PBEsol on r2SCAN geometries gives Ag migration by the vacancy mechanism in Al3Sc [Pm-3m] (on Al's site, paired with a vacancy of Al) (remark: not checked against measurements; activation energies built on it missed their lab check) a migration barrier in all three dimensions of 1.09 eV and a peak energy of the highest impurity–vacancy exchange step, measured from the most strongly bound impurity–vacancy pair of 1.09 eV.